1. V2Ru4GaSi (P42/mmc): LDA (VWN) calculated band gap 0.00 eV
2. YHf2Zr3N6 (C2/m), (100) surface, 13.7 Å film: HSE calculated band gap 0.00 eV
3. titanium orthosilicate (TiSiO4) (P-421m): GW (G0W0 from r2SCAN) calculated band gap 3.57 eV
4. (100) BaSr2O3 surface (Immm), film 7.4 angstroms in thickness: HSE calculated band gap 2.75 eV
5. TiNb4 (I4/m): r²SCAN calculated band gap 0.00 eV
6. lithium cadmium borate (LiCdBO3) (P-1), (110) surface plane, film 13.1 angstroms in thickness: HSEsol calculated band gap 3.91 eV
7. platinum (Pt), thin (111)-oriented layer, ≈9-Å-thick layer: GGA-PBEsol calculated band gap 0.00 eV
8. InAl2GaBP5 (Cm): r²SCAN calculated band gap 0.51 eV